Simulation summary

## amorphous ternary oxide containing indium and zinc in a mole ratio of 2 to 1, O atom (bonded to 3 In and 1 Zn; 2.97 Å from the defect) at an O vacancy (charge 0; the missing O was bonded to 3 In and 1 Zn; nearest metals In at 2.0 Å, In at 2.1 Å, In at 2.5 Å, Zn at 2.8 Å and In at 3.0 Å)
r²SCAN results
remark: not checked against measurements; a learned potential made the glass; it may ionize in a larger cell; with the core hole its sign may differ
initial-state chemical shift of the O 1s binding energy from its mean in the defect-free film: 0.00 eV
initial-state contribution to the O 1s binding energy shift, referenced to the same atom with no defect present: 0.24 eV